{"formula": "orthorhombic V4Mo3Ru", "sg": "Pmmm", "xc": "r2SCAN", "V 3d partial density of states at the Fermi level per eV per V atom": 0.44, "Mo 4d partial density of states at the Fermi level per eV per Mo atom": 0.41, "Ru 4d partial density of states at the Fermi level per eV per Ru atom": 0.32}
{"formula": "tetragonal LaAgOTe", "sg": "P4/nmm", "xc": "r2SCAN", "shear modulus of elasticity [GPa]": 32.8, "elastic modulus [GPa]": 84.7, "lateral contraction ratio ν": 0.29, "crystallographic density D_x [g/cm3]": 7.24, "bulk modulus of elasticity [GPa]": 65.6, "elastic anisotropy index Aᵁ": 0.31}
{"formula": "trigonal Ba6PtTi5O18", "sg": "P3m1", "xc": "r2SCAN", "volume [Å³ per atom]": 13.4}
{"formula": "hexagonal ScAuSi", "sg": "P-6m2", "xc": "r2SCAN", "zz component of the Si electric-field-gradient tensor in its principal axis system [×10²¹ V/m²]": 3.79, "Si-site field-gradient asymmetry parameter": 0.00}
{"formula": "tetragonal Rb2CrCl2F4", "sg": "I4/mmm", "xc": "r2SCAN+U", "valence-band hole effective mass within the ab plane [m0]": 4.9, "m*_h,∥c [m0]": 16}
{"formula": "orthorhombic La3AlC3", "sg": "Pmma", "xc": "r2SCAN+rVV10", "ΔH_f [eV atom⁻¹]": -0.37}
{"formula": "orthorhombic SrRhH5", "sg": "Pbcm", "xc": "r2SCAN", "NN Rh–H separation [Å]": 1.59, "NN Sr–H separation [Å]": 2.46}
{"formula": "monoclinic Ag5Zn2F12", "sg": "C2/m", "xc": "r2SCAN shifted to the HSE06 gap", "long-wavelength refractive index": 2.22, "high-frequency dielectric constant": 4.94, "real refractive index (589 nm)": 1.66, "zero-frequency electronic birefringence Δn(0)": 0.646, "double refraction for 589 nm light": 0.481, "energy at which direct absorption first reaches 1 per micrometre [eV]": 1.51}
{"formula": "triclinic Cu2V6O15", "sg": "P-1", "xc": "r2SCAN+U", "shear modulus of elasticity [GPa]": 43.5, "elastic modulus [GPa]": 113, "lateral contraction ratio ν": 0.30, "crystallographic density D_x [g/cm3]": 4.19, "bulk modulus of elasticity [GPa]": 74.4, "elastic anisotropy index Aᵁ": 1.8}
{"formula": "Mg5Ni", "sg": "Pmma", "xc": "r2SCAN", "NN Mg–Ni separation [Å]": 2.62}
{"formula": "monoclinic Ni7Ge8", "sg": "P2/m", "xc": "r2SCAN", "remark": "metallic, and in good metals electrons carry most of the heat", "B/G": 2.17, "compressional wave velocity [km s⁻¹]": 5.43, "speed of sound (transverse waves) [km s⁻¹]": 2.90, "v_m [km s⁻¹]": 3.24, "θ_D [K]": 404, "κ_L,min [W m⁻¹ K⁻¹]": 1.1}
{"formula": "triclinic AgCuF3", "sg": "P-1", "xc": "r2SCAN shifted to the HSE06 gap", "energy at which direct absorption first reaches 1 per micrometre [eV]": 3.78, "calculated onset energy in excess of the band gap E_g [eV]": 0.00, "energy at which direct absorption first reaches 10 per micrometre [eV]": 3.78, "α at 589 nm (direct transitions only) [per μm]": 0.00, "maximum theoretical PV efficiency for a 0.5-micrometer-thick absorber (direct absorption only) [%]": 0.3}
{"formula": "hexagonal ordered Hf0.5Ti0.5P", "sg": "P-6m2", "xc": "r2SCAN", "modulus of the titanium nuclear quadrupole coupling e²Qq/h [MHz]": 11.9, "maximum titanium nuclear quadrupole resonance (NQR) frequency [MHz]": 2.56}
{"formula": "cubic ZrCo4Ni", "sg": "F-43m", "xc": "r2SCAN", "zirconium 4d occupation number per atom": 3.3, "Zr 4d-band center vs. E_F (occupied states) [eV]": -2.86, "cobalt 3d occupation number per atom": 7.8, "Co 3d-band center vs. E_F (occupied states) [eV]": -2.94, "nickel 3d occupation number per atom": 8.8, "Ni 3d-band center vs. E_F (occupied states) [eV]": -1.98}
{"formula": "hexagonal YCu6Ga4", "sg": "P-6m2", "xc": "r2SCAN", "Y 4d partial density of states at the Fermi level per eV per Y atom": 0.79, "Cu 3d partial density of states at the Fermi level per eV per Cu atom": 0.10, "Ga 4s partial density of states at the Fermi level per eV per Ga atom": 0.046, "Ga 4p partial density of states at the Fermi level per eV per Ga atom": 0.37}
{"formula": "hexagonal Zr10Sn3Bi3", "sg": "P-62m", "case": "119Sn Mössbauer effect", "xc": "r2SCAN", "isomer shift at Sn nuclei (CaSnO3 or SnO2 standard) [mm/s]": 1.66, "quadrupole splitting ΔE_Q of Sn [mm/s]": -0.93, "zz component of the Sn electric-field-gradient tensor in its principal axis system [×10²¹ V/m²]": 10.2, "Sn-site field-gradient asymmetry parameter": 0.80}